Calculated properties

Task: estimate the DD-PBE0 on HSE06 geometries result for Al on Si's site next to F on O's site in HfSiO4 (space group I41/amd) (charge +1, spin 1/2, about C1 symmetry, nucleus: Hf with 8 O at 2.05 to 2.29 Å, 2.2 Å from the atom with the most spin) (remark: the isotropic part lacks core polarization).
Answer: isotropic hyperfine coupling constant of ¹⁷⁷Hf -14.1 MHz and ¹⁷⁷Hf anisotropic hyperfine parameter b (A∥ = a + 2b) -0.80 MHz

Q: What does transition-state theory on HSE06-D3(BJ)//r2SCAN+rVV10 give for the reaction H2O(g) + CH3* → OH* + CH4(g) (exchange with a surface group; the molecule's H atom bonds to the surface group's C atom, and the rest of the molecule stays on the surface) at a surface Ga atom on otherwise H-covered GaN(0001) (H on three top atoms in four, a neighbouring Ga bears H, 1.05 nm² cell) (remark: not checked against measurements)?
A: The base-10 logarithm of the per-site rate (s⁻¹, per free site) of barrier crossing from the gas at 1 Torr and 700 °C is 4.3, the base-10 logarithm of the per-site rate (s⁻¹, per free site) of barrier crossing from the gas at 1 Torr and 900 °C is 3.9, the base-10 logarithm of the per-site rate (s⁻¹, per free site) of barrier crossing from the gas at 1 Torr and 1100 °C is 3.7, the log10 k (s⁻¹) for barrier crossing from the adsorbed state, 700 °C is 8.6, the log10 k (s⁻¹) for barrier crossing from the adsorbed state, 900 °C is 9.3 and the log10 k (s⁻¹) for barrier crossing from the adsorbed state, 1100 °C is 9.8.

Task: estimate the DFT-r2SCAN result for In on Hf's site next to Nb on Hf's site in monoclinic HfO2 (space group P21/c) (net spin 1 μB at charge -1 and 2 μB at charge -2, in a metastable form at charge -1) (remark: the pair isn't bound at some charges).
Answer: offset ΔQ of the potential energy curve minima for charge states -1 and -2 1.39 amu^½ Å and maximum atomic displacement between charge states -1 and -2 0.10 angstrom

Task: estimate the binary-encounter-Bethe (BEB) theory on G0W0 levels//ωB97X-D3(BJ) result for gaseous RuH(PF3)2 (name: hydridobis(trifluorophosphine)ruthenium) (remark: not checked against measurements).
Answer: Maxwellian electron-impact ionization rate coefficient at Te = 2 eV 5.6e-16 m³/s, Maxwellian electron-impact ionization rate coefficient at Te = 3 eV 3.7e-15 m³/s, Maxwellian electron-impact ionization rate coefficient at Te = 5 eV 2.2e-14 m³/s and Maxwellian electron-impact ionization rate coefficient at Te = 10 eV 1.1e-13 m³/s

Q: What does DD-RSH-CAM give for substitutional boron on the aluminum site in Al₈SbAs₇ (space group F4̄3m, No. 216) (an ordered alloy, on the 16e site with 3 As + 1 Sb neighbours at a mean 2.49 Å)?
A: The only stable charge state is 0.00 e.

Q: What does DFT-r2SCAN give for an O atom (bonded to 1 In and 2 Ga; 2.43 Å from the defect) at interstitial H (charge -1; as H on metal; nearest metals Ga at 1.7 Å, In at 1.9 Å, Ga at 2.8 Å, Ga at 3.0 Å and Ga at 3.0 Å) in amorphous In-Ga-Zn oxide (In:Ga:Zn = 2:3:1) (remark: not checked against measurements; a learned potential made the glass; usually not the lowest form at this charge; without the cell's charged background, about 0.2 eV higher per unit of positive charge; with the core hole its sign may differ)?
A: The O 1s binding energy shift in the initial-state approximation, relative to the O mean in the pristine film is 0.21 eV and the initial-state ΔBE(O 1s) vs. the same atom without the defect is 0.01 eV.

Q: What does LAK ΔSCF on r2SCAN geometries give for an O atom (neighbours Zn at 1.91 Å (which has 4 O), Zn at 1.96 Å (3 O), Zn at 2.03 Å (4 O), In at 2.16 Å (5 O); 2.51 Å from the defect) at an O vacancy (charge 0; the missing O was bonded to 1 In and 3 Zn; nearest metals Zn at 1.7 Å, Zn at 1.7 Å, Zn at 1.7 Å, In at 2.5 Å and In at 3.4 Å) in amorphous In-Zn-O with In:Zn = 1:5 (remark: not checked against measurements; a learned potential made the glass)?
A: The EB(O 1s) − ⟨EB(O 1s, defect-free film)⟩ is -0.06 eV.

Q: What does r2SCAN-D4//ωB97X-D3(BJ) give for an intermediate of the gas-phase oxidative addition Ru(CH2CHCH2)2 + SiH2Cl2 → Ru(CH2CHCH2)2(SiH2Cl)Cl (singlet, with both the old and the new bonds) (remark: not checked against measurements)?
A: The ΔH(298 K) relative to separated reactants is -150.8 kJ/mol.

Task: estimate the PBEsol on r2SCAN+rVV10 geometries result for a polar o-phase (Pca21) ZrO₂ (001) layer between two grounded Si-terminated WSi₂ (001) contacts (8 cation planes thick, tetragonal WSi2 strained to fit the film, abrupt single-domain model, polarization counted from cubic fluorite, polarized from bottom to top, with one O moved from the film's outermost layer into the electrode at the top interface, one per 53 Å², neutral cell) (remark: the same calculation in r2SCAN+rVV10 missed its lab check).
Answer: energy to transfer that O atom into the electrode 3.67 eV

Q: What does DFT-r2SCAN give for vacancy-assisted cadmium migration in titanium trialuminide (TiAl₃) (space group I4/mmm, No. 139) (on Al's site, paired with a vacancy of Al) (remark: this method missed its lab check; an upper bound)?
A: The diffusion activation energy at constant vacancy concentration is 0.84 eV.

Q: What does DFT-r2SCAN give for a Zn atom (neighbours O at 2.00, 2.07, 2.15 and 2.34 Å; H at 1.64 Å; nearest metal In at 3.02 Å; 1.64 Å from the defect) at an O vacancy holding one H (charge -1; as H on metal; the missing O was bonded to 1 In and 3 Zn; nearest metals Zn at 1.7 Å, In at 1.8 Å, Zn at 2.2 Å, Zn at 2.5 Å and Zn at 3.5 Å) in amorphous In-Ga-Zn oxide (In:Ga:Zn = 1:1:2) (remark: such values missed their lab check; a learned potential made the glass; it may ionize in a larger cell; metals trap two of the electrons, and in HSE06 such forms are almost never as stable as charge +1)?
A: The ⁶⁷Zn NQCC (C_Q) is -18.1 MHz and the electric field gradient asymmetry parameter is 0.38.

Task: estimate the DFT (LDA) result for erbium-doped Hf₀.₅Zr₀.₅O₂ in the polar Pca2_1 phase, Er on 6.25% of cation sites with compensating V_O on 1.56% of O sites ((001) film at -2% biaxial strain, one quasi-random Hf15Zr15Er2O63 cell, uniform polarization reversal with the polar and spacer layers swapping roles) (remark: the same calculation in r2SCAN+rVV10 missed its lab check; real films switch at far lower fields).
Answer: forward intrinsic coercive field (maximum-slope estimate from the switching path) 9.0 MV/cm and Ec (intrinsic, max. path slope, backward) 7.3 MV/cm

Task: estimate the harmonic transition-state theory on RPBE//rev-vdW-DF2 result for the reaction HCOOH* → HCO* + OH* on Mo(321) precovered with 3.6 N(CH3)2 per nm² (1.11 nm² cell) (remark: any barrier to entering the layer is left out; only an estimate, as no saddle converged).
Answer: log10 of the reactive sticking probability at 300 °C, assuming no blocking by the layer -5.0

Task: estimate the HSE06 on r2SCAN geometries result for interstitial Be at the perfect screw dislocation in elemental silicon (Si) (space group Fd3̄m, No. 227) (Burgers vector 1/2⟨110⟩, line along ⟨110⟩, core structure: glide set, reconstructed with a double period, one defect per 15.4 Å of line) (remark: the same calculation in r2SCAN missed its lab check; the clean core has a lower form, which was corrected for).
Answer: Eb to the dislocation (Eb > 0 attractive), EF at midgap, q_core = 0, q_bulk = +1 0.98 eV, Eb to the dislocation (q = +1, Eb > 0 attractive) 0.83 eV and Eb to the dislocation (q = 0, Eb > 0 attractive) 1.30 eV

Q: What does RPBE//r2SCAN+rVV10 give for the W(110) surface carrying 3.5 adsorbed sulfur atoms per nm², with no termination before adsorption (0.85 nm² cell) (remark: r2SCAN+rVV10 missed its lab check on level shifts)?
A: The surface work function is 4.61 eV and the ΔΦ relative to the unmodified surface is -0.04 eV.

Task: estimate the detailed balance with unit sticking on optB88-vdW//rev-vdW-DF2 result for Ni(CH2CHCH2)Cp adsorbed on Ni/Si-terminated NiSi(010) (axes b < a < c) (remark: the same calculation in rev-vdW-DF2 missed its lab check on binding energies).
Answer: log10 of the desorption rate constant in s⁻¹ at 200 °C -7.9, log10 of the desorption rate constant in s⁻¹ at 300 °C -3.2 and log10 of the desorption rate constant in s⁻¹ at 400 °C 0.1

Task: estimate the DFT-HSE06 result for carbon on oxygen's site with extra hydrogen near the interface of amorphous SiO₂ on amorphous InGaZnO₄, model 2 (3.7 Å into the amorphous InGaZnO4 from interface 1) (remark: one site in one model).
Answer: total spin magnetization in charge state 0 1 μB and largest Hirshfeld atomic magnetic moment, on C, in charge state 0 0.58 μB

Task: estimate the DFT-PBEsol result for magnesium aluminium oxide (MgAl₂O₄) (space group Fd3̄m, No. 227) (spinel structure, in shear on (111) along [1-10], other stresses relaxed) (remark: the same calculation in r2SCAN missed its lab check; in r2SCAN an instability sets in before the peak).
Answer: ideal shear strength (first maximum of the true stress) 17.7 GPa

Q: What does PBEsol on HSE06 geometries give for Ag on Zn's site next to F on O's site in wurtzite ZnO (space group P63mc) (charge +1, spin 1/2, about Cs symmetry, nucleus: O with 4 Zn at 1.94 to 2.04 Å, 3.04 Å from the atom with the most spin)?
A: The ¹⁷O hyperfine coupling (Axx + Ayy + Azz)/3 is -13.4 MHz, the uniaxial hyperfine constant b of the oxygen-17 nucleus (A∥ = a + 2b) is -2.11 MHz, the ¹⁷O quadrupole coupling constant is -0.45 MHz and the local spin population from Voronoi analysis is 0.016 electrons.

Q: What does DFT-HSE06 give for substitutional fluorine on the oxygen site complexed with substitutional yttrium on the lanthanum site in hexagonal lanthanum sesquioxide (in its lowest form at each charge) (remark: not checked against measurements)?
A: The thermodynamic transition level ε(+1/-1) relative to the valence band maximum at a hydrostatic volumetric strain of -1.5% is 5.063 eV, the thermodynamic transition level ε(+1/-1) relative to the valence band maximum at a hydrostatic volumetric strain of +1.5% is 4.956 eV, the CTL (+1/-1) referenced to the valence band edge, -2% in-plane biaxial strain on (001) is 5.098 eV, the CTL (+1/-1) referenced to the valence band edge, +2% in-plane biaxial strain on (001) is 4.825 eV, the defect level E(+1/-1) − Ev in the most stable orientation, uniaxially stressed along [100] to -1% strain is 4.981 eV and the defect level E(+1/-1) − Ev in the most stable orientation, uniaxially stressed along [100] to +1% strain is 4.980 eV.

Q: What does G0W0@ωB97X-D3(BJ)//ωB97X-D3(BJ) give for gaseous thiophene?
A: The EB of occupied level 1 (numbered from the HOMO, degenerate levels grouped) is 9.0 eV, the EB of occupied level 2 (numbered from the HOMO, degenerate levels grouped) is 9.4 eV, the EB of occupied level 3 (numbered from the HOMO, degenerate levels grouped) is 12.2 eV, the EB of occupied level 4 (numbered from the HOMO, degenerate levels grouped) is 13.2 eV, the EB of occupied level 5 (numbered from the HOMO, degenerate levels grouped) is 13.5 eV and the EB of occupied level 6 (numbered from the HOMO, degenerate levels grouped) is 13.7 eV.

Q: What does DFT-HSE06 give for substitutional yttrium on the indium site in bixbyite diindium trioxide (on the In site with 6 O neighbours at a mean 2.19 Å, net spin 1 μB at charge +1 and 0 μB at charge 0) (remark: the host itself traps this carrier about as well)?
A: The (+/0) charge transition level above the VBM is 0.17 eV and the (+/0) charge transition level below the CBM is 2.44 eV.

Q: What does HSE06 on r2SCAN geometries give for a Ga atom (bonded to 5 O; 3.47 Å from the defect) at an O vacancy (charge 0; the missing O was bonded to 2 In and 1 Ga; nearest metals Ga at 1.6 Å, In at 2.0 Å, In at 2.6 Å, In at 3.1 Å and In at 3.4 Å) in amorphous In-Ga oxide (In:Ga = 2:1) (remark: such values missed their lab check; a learned potential made the glass)?
A: The C_Q(⁷¹Ga) is -10.4 MHz.

Task: estimate the PBEsol ΔSCF on r2SCAN+rVV10 geometries result for a surface Al atom (bonded to F and 3 N; 1.7 Å below the adsorbate-free surface's top heavy atom) beside intact adsorbed InMe3 on AlN(0001) with a 3:4 ratio of adsorbed F to top-layer Al (coverage 1.00 per nm²) (remark: its lab check passed, but had no case like this; the slab has an unscreened polarization field; partly dissociated, with a bond stretched by over 18%; the slab's own field lowers the top's lines by roughly 0.55 eV against the substrate's; its calibration, in a metal, may not carry over; at best metastable, as a reacted form is lower; a bond of the surface opens).
Answer: BE(Al 2p3/2) relative to E_vac of the surface prior to adsorption (single-line experimental calibration) 79.40 eV

Task: estimate the DFT-PBEsol result for a kink on the close-packed B-type step (triangular microfacet) on the (111) surface of platinum (Pt) (space group Fm3̄m, No. 225) (unreconstructed, from the vicinal (13 15 7) surface with kinks 9.7 Å apart and terraces 8.0 Å wide, for the Pt atom with 10 neighbours within 3.32 Å).
Answer: outward relaxation perpendicular to the vicinal surface relative to the bulk-terminated position 0.17 angstrom, average bond length change relative to bulk 0.4 % and εd − EF (occupied states only) -2.90 eV

Task: estimate the BEEF-vdW + harmonic transition-state theory on rescaled rev-vdW-DF2 geometries and vibrations result for inward diffusive transport of F at the mixed Si–Ti termination of TiSi(210) (axes b < c < a, the most weakly bound atom of an adsorbed layer of 5.1 F atoms/nm² (5 per cell), with the others left on the surface, from its most stable site on the surface to that up to 2.15 Å deep) (remark: not checked against measurements).
Answer: base-10 logarithm of the rate constant in s⁻¹ at 200 °C -11.4, base-10 logarithm of the rate constant in s⁻¹ at 300 °C -7.3 and base-10 logarithm of the rate constant in s⁻¹ at 400 °C -4.4

Task: estimate the G0W0@ωB97X-D3(BJ)//ωB97X-D3(BJ) result for gaseous SiH3Ph (name: phenylsilane).
Answer: EB of occupied level 1 (numbered from the HOMO, degenerate levels grouped) 9.4 eV, EB of occupied level 2 (numbered from the HOMO, degenerate levels grouped) 11.2 eV, EB of occupied level 3 (numbered from the HOMO, degenerate levels grouped) 12.3 eV, EB of occupied level 4 (numbered from the HOMO, degenerate levels grouped) 12.4 eV, EB of occupied level 5 (numbered from the HOMO, degenerate levels grouped) 12.5 eV and EB of occupied level 6 (numbered from the HOMO, degenerate levels grouped) 12.9 eV

Task: estimate the DFT-r2SCAN result for an O atom (neighbours Ga at 1.83 Å (which has 4 O), Ga at 1.87 Å (4 O), Zn at 2.04 Å (5 O); 2.43 Å from the defect) at interstitial H (charge -1; as H on metal; nearest metals Ga at 1.5 Å, Zn at 2.2 Å, Ga at 2.7 Å, Ga at 3.0 Å and Ga at 3.3 Å) in amorphous Ga-Zn-O with Ga:Zn = 5:1 (remark: not checked against measurements; a learned potential made the glass; usually not the lowest form at this charge; includes a lasting rearrangement of the glass; without the cell's charged background, about 0.2 eV higher per unit of positive charge; with the core hole its sign may differ).
Answer: O 1s binding energy shift in the initial-state approximation, relative to the O mean in the pristine film -0.18 eV and initial-state ΔBE(O 1s) vs. the same atom without the defect 0.44 eV

Q: What does DFT-r2SCAN give for an O atom (bonded to 1 In and 2 Ga; 3.06 Å from the defect) at an O vacancy (charge 0; the missing O was bonded to 2 In and 1 Ga; nearest metals In at 1.6 Å, Ga at 1.8 Å, In at 2.7 Å, Ga at 3.0 Å and Ga at 3.3 Å) in amorphous In-Ga-O with In:Ga = 1:2 (remark: not checked against measurements; a learned potential made the glass; with the core hole its sign may differ)?
A: The O 1s binding energy shift in the initial-state approximation, relative to the O mean in the pristine film is -0.44 eV and the initial-state ΔBE(O 1s) vs. the same atom without the defect is -0.04 eV.

Q: What does ωB97M-V//ωB97X-D3(BJ) give for the post-reactive complex for MoF₅ + SiH(CH₃)₃ → MoHF₄ + SiF(CH₃)₃ (ligand exchange, gas phase) (doublet) (remark: not checked against measurements)?
A: The ΔH(298 K) relative to separated reactants is -102.9 kJ/mol.

Task: estimate the LAK on r2SCAN geometries result for an In atom (neighbours O at 2.08, 2.10, 2.17 and 2.27 Å; H at 1.81 Å; nearest metal Zn at 3.22 Å; 1.81 Å from the defect) at an O vacancy holding two H (charge +2; as one H on metal and a hydroxyl; the missing O was bonded to 1 In and 3 Zn; nearest metals In at 1.9 Å, Zn at 2.2 Å, Zn at 2.2 Å, Zn at 2.3 Å and In at 3.3 Å) in amorphous In-Zn-O with In:Zn = 1:3 (remark: such values missed their lab check, which had only other elements; a learned potential made the glass).
Answer: C_Q (e²qQ/h) of ¹¹⁵In -260 MHz and electric field gradient asymmetry parameter 0.13

Task: estimate the rev-vdW-DF2 on r2SCAN+rVV10 geometries result for Mn/1H-MoSe₂ free-standing monolayer with a four-Se vacancy cluster made of two adjacent empty columns (one Mn atom) (remark: not checked against measurements; the path didn't fully converge; assumes that the spin changes freely; leaving the opening costs more).
Answer: Eb for penetration through the sheet, from the most stable site 0.59 eV